Simulation summary

surface reaction cyclo[CH2CH2CH2CHCHCH](ads) → chd(ads) + H(ads) on Ru(0001), chd: 1,3-cyclohexadiene / RPBE//rev-vdW-DF2 (remark: not checked against measurements) / reaction energy at infinite separation of the adsorbed species: -0.05 eV
bare Mo(110), reaction MoOCl4 → MoOCl3* + Cl* at a full inhibitor layer of butanethiol (bound by BuSH → C4H9S* + ½ H2; 5.9 per nm²), less one molecule per cell,, 1.54 nm² cell / r2SCAN+rVV10 (remark: not checked against measurements; the inhibitors move aside, over an unknown barrier) / E(adsorbed products) − E(separated reactants): -4.94 eV
amorphous SiO2 with a methylated surface, used as a model of SiOCH, having 2.8 Si-CH3 and 1.4 OH per square nanometer, reaction [C2H3O2]* + CoCp2 → C5H5* + [C2H3O2]Co(C5H5) (CoCp2 = bis(cyclopentadienyl)cobalt) at a full inhibitor layer of acetic acid (bound by AcOH + OH* → C2H3O2* + H2O; 0.7 per nm²), surface cell area 1.45 nm² / HSE06-D3(BJ)//r2SCAN+rVV10 (remark: not checked against measurements; one patch of a glass that a learned potential made; the slab may have a lower form) / reaction energy from the separated reactants to the separated products: 1.21 eV